Simulation summary

Calculations on the point defect Hf_{Ta} in TaBaF₇ (Pa3̄, No. 205) with r2SCAN with HSE06 band edges yield a number of unpaired electrons in the 0 charge state of 1 and a number of unpaired electrons in the -1 charge state of 0.00.
With r2SCAN with HSE06 band edges, we obtain for N on S's site in Ag2InGaS4 (I-4) (in the growth that favours it most) a charge-state +2 formation energy (EF at the VB maximum) of 3.74 eV, a charge-state +1 formation energy (EF at the VB maximum) of 4.07 eV, a charge-state 0 formation energy (EF at the VB maximum) of 3.30 eV and a charge-state -1 formation energy (EF at the VB maximum) of 4.07 eV.
With r2SCAN, we obtain for the (101) surface of LaRhP (I41md) (ending in La over P) a WF of 2.43 eV.
Calculations on a nearest-neighbor Y_{Zr}–W_{Hf} pair in ZrHfO₄ (Pc, No. 7) (ordered alloy) with HSE06 (remark: the host may rearrange around Y_Zr(+1)) yield an association energy for Fermi level at the host's own trapped hole's level (> 0 is attractive) of 0.17 eV.
With r2SCAN+rVV10 with HSE06 band edges, we obtain for Ba on Y's site in Ba2YAlSe5 (P-1) a number of unpaired electrons in the +1 charge state of 0.00, a number of unpaired electrons in the 0 charge state of 1 and a number of unpaired electrons in the -1 charge state of 0.00.
Calculations on S on Se's site in SrTeSe2 (Pm) (site 2c at 0.51 0.25 0.14, in the growth that favours it most) with r2SCAN+rVV10 with HSE06 band edges yield a charge-state 0 formation energy (EF at the VB maximum) of 0.13 eV.
With r2SCAN+U, we obtain for a (001)-oriented Zn₃V₄P₆O₂₄ surface (P1̄, No. 2) (top layer O, then V, O and P, from the bulk band edges) a VBM depth below vacuum of 5.96 eV.
Calculations on the point defect F_{Se} in In₂Ag₂SeS₃ (C2, No. 5) with HSE06 yield a donor level (1+/0) above Ev of 1.33 eV and a donor level (1+/0) below Ec of 0.02 eV.